DFT results

a-InGaZnO4, Ga atom (bonded to 4 O; 2.65 Å from the defect) at an O vacancy (charge 0; the missing O was bonded to 1 In, 1 Ga and 1 Zn; nearest metals Zn at 1.7 Å, Ga at 1.7 Å, In at 2.5 Å, Ga at 2.6 Å and In at 2.9 Å) by LAK on r2SCAN geometries (remark: such values missed their lab check; a learned potential made the glass; includes a lasting rearrangement of the glass) → C_Q(⁷¹Ga) 19.1 MHz